With DFT-r2SCAN, we obtain for SrGe<sub>2</sub>O<sub>5</sub> (space group No. 64) a bulk-to-shear modulus ratio of 1.86, a speed of sound (longitudinal) of 6.11 km/s, a transverse sound velocity of 3.42 km/s, an average elastic wave velocity v<sub>m</sub> of 3.81 km/s, a θ<sub>D</sub> of 503 K and a lower limit of lattice thermal conductivity of 1.4 W/m·K. With DFT-r2SCAN, we obtain for AgPt<sub>3</sub>La<sub>4</sub> (space group No. 25) (remark: metallic, and in good metals electrons carry most of the heat) a bulk-to-shear modulus ratio of 4.27, a speed of sound (longitudinal) of 3.22 km/s, a transverse sound velocity of 1.36 km/s, an average elastic wave velocity v<sub>m</sub> of 1.54 km/s, a θ<sub>D</sub> of 154 K and a lower limit of lattice thermal conductivity of 0.38 W/m·K. With DFT-r2SCAN, we obtain for Zr2Co2Si (space group Cmmm) (remark: metallic, and in good metals electrons carry most of the heat) a bulk-to-shear modulus ratio of 2.17, a speed of sound (longitudinal) of 5.38 km/s, a transverse sound velocity of 2.87 km/s, an average elastic wave velocity v<sub>m</sub> of 3.21 km/s, a θ<sub>D</sub> of 379 K and a lower limit of lattice thermal conductivity of 0.97 W/m·K. With DFT-r2SCAN, we obtain for Ga<sub>4</sub>Ni<sub>2</sub>Ca<sub>3</sub> (space group No. 12) (remark: metallic, and in good metals electrons carry most of the heat) a bulk-to-shear modulus ratio of 1.88, a speed of sound (longitudinal) of 4.75 km/s, a transverse sound velocity of 2.65 km/s, an average elastic wave velocity v<sub>m</sub> of 2.95 km/s, a θ<sub>D</sub> of 322 K and a lower limit of lattice thermal conductivity of 0.75 W/m·K. With r2SCAN+U, we obtain for CoMgCuO<sub>4</sub> (space group No. 74) a bulk-to-shear modulus ratio of 2.57, a speed of sound (longitudinal) of 7.57 km/s, a transverse sound velocity of 3.83 km/s, an average elastic wave velocity v<sub>m</sub> of 4.29 km/s, a θ<sub>D</sub> of 597 K and a lower limit of lattice thermal conductivity of 1.8 W/m·K. Calculations on Mg12In3Bi (space group P4/mmm) with DFT-r2SCAN (remark: metallic, and in good metals electrons carry most of the heat) yield a bulk-to-shear modulus ratio of 2.08, a speed of sound (longitudinal) of 4.34 km/s, a transverse sound velocity of 2.35 km/s, an average elastic wave velocity v<sub>m</sub> of 2.62 km/s, a θ<sub>D</sub> of 276 K and a lower limit of lattice thermal conductivity of 0.63 W/m·K. With DFT-r2SCAN, we obtain for ScMg6Zn6 (space group Immm) (remark: metallic, and in good metals electrons carry most of the heat) a bulk-to-shear modulus ratio of 1.39, a speed of sound (longitudinal) of 5.42 km/s, a transverse sound velocity of 3.29 km/s, an average elastic wave velocity v<sub>m</sub> of 3.63 km/s, a θ<sub>D</sub> of 414 K and a lower limit of lattice thermal conductivity of 0.98 W/m·K. Calculations on Sc<sub>2</sub>Te<sub>3</sub> (space group No. 2) with r2SCAN+rVV10 yield a bulk-to-shear modulus ratio of 1.48, a speed of sound (longitudinal) of 3.90 km/s, a transverse sound velocity of 2.33 km/s, an average elastic wave velocity v<sub>m</sub> of 2.57 km/s, a θ<sub>D</sub> of 247 K and a lower limit of lattice thermal conductivity of 0.50 W/m·K.